{"compound": "aluminum indium gallium arsenide (AlIn2GaAs4)", "space_group": "P-42m, No. 111", "system": "uniaxial [001] strain of +0.8%", "method": "SevenNet-l3i5 (machine-learned potential)", "lowest ω_opt(Γ) (< 0 if imaginary) [cm-1]": 54.08}
{"compound": "intermetallic NbAl2", "space_group": "P6222, No. 180", "method": "PBEsol", "DOS near E_F (about ±0.2 eV) [states/eV per atom]": 0.800}